Calculated properties

Ag_Ge in diamond-cubic Ge (Fd-3m) (at the measured lattice, charge +1, atom: Ge with 4 Ge at 2.45 to 2.48 Å, 4.0 Å from the defect) was studied in PBEsol ΔSCF on r2SCAN geometries (remark: such values missed their lab check; the ground state's spin is unsure; one k-point can split like atoms by about 0.3 eV; less sure, as charge may have moved towards the hole), where its Ge 2p core-level shift relative to the perfect crystal equals 0.07 eV.